Calculated properties

DLPNO-CCSD(T)/CBS//B3LYP-D4 plus ωB97M-V/SMD solvation run on the aqueous cleavage of the Si-H bond of SiF3-H by HF2⁻, 3 further explicit waters, etchant at 1 mol/L, associative path (remark: this method missed its lab check; rough, as its top isn't a saddle) finished: Gibbs energy barrier at 25 °C (largest rise from the reactants or any minimum reached first) = 32.0 kJ/mol, log10 of the Eyring rate per bond in s⁻¹ (25 °C, 1 mol/L of etchant) = 7.2